DFT results

Crystal; Space group; System; Method; Result
Li-Rh-Ni-In compound LiRhNiIn; F-43m; -; MS-B86bl; E_form -0.21 eV per atom
Mg2ZnO3 (magnesium zinc oxide); P4/nmm; +1.5% [100] uniaxial strain; GLLB-SC; calculated smallest direct gap 5.012 eV
Mg2V2O7 (magnesium vanadium oxide); C2/m; -; r2SCAN+D3(BJ); hole effective mass (harmonic mean over directions) 2.210 m_0
wurtsalt ZnZrN2; -; (0001) in-plane biaxial strain of +1.5%; LDA; calculated bandgap energy 2.09 eV